| compound | symmetry | case | functional | remark | result |
|---|---|---|---|---|---|
| hexagonal lanthanum(III) oxide | - | fluorine substituting for oxygen paired with germanium substituting for lanthanum | DFT-HSE06 | - | μ_spin(q = +2) 0 μB; μ_spin(q = 0) 0 μB; μ_spin(q = -4) 0 μB |
| rhombohedral barium hexafluoridorhodate(IV) (BaRhF₆) | R-3m | - | DFT-r2SCAN | - | magnetic moment per atom 0.12 μB/atom |
| LiHo3Ge2O8F2 | C2/c | Sb on Ge's site | r²SCAN with HSE06 band edges | 4f levels left out | (+/-) defect level above the top of the valence band 4.10 eV; (+/-) defect level below the bottom of the conduction band 2.08 eV |
| SrRuO3 | Pnma | dilute Sb solute | DFT-r2SCAN | it replaces Ru; with a chemical potential of -1.27 eV for the replaced atom | impurity solution energy relative to its pure element -2.23 eV |
| pirquitasite (AZTS) | I-4 | vacant silver site, site 2c at 0 0.5 0.25 | r²SCAN with HSE06 band edges | - | (0/-) defect level above the top of the valence band 0.08 eV; (0/-) defect level below the bottom of the conduction band 1.55 eV |
| hexagonal Ba₃N₂Sb₂Sr₃ | P6₃/mmc | carbon substituting for antimony, site 2a at 0 0 0, in the growth that favours it most | r²SCAN+rVV10 with HSE06 band edges | - | E_form at the VBM (q = +1) 3.06 eV; E_form at the VBM (q = 0) 3.49 eV; E_form at the VBM (q = -1) 4.33 eV |
| rhombohedral In₃Sc₃Se₈Zr | R-3m | indium on the scandium site | r²SCAN+rVV10 with HSE06 band edges | - | (0/-) defect level above the top of the valence band 0.00 eV; (0/-) defect level below the bottom of the conduction band 0.29 eV; (-/2-) defect level above the top of the valence band 0.20 eV; (-/2-) defect level below the bottom of the conduction band 0.09 eV |
| MgSnP2 | I-42d | neutral Mg vacancy, Mg-rich | DFT-r2SCAN | - | unrelaxed formation energy E_f 4.71 eV; variation of the total magnetic moment 2 μB |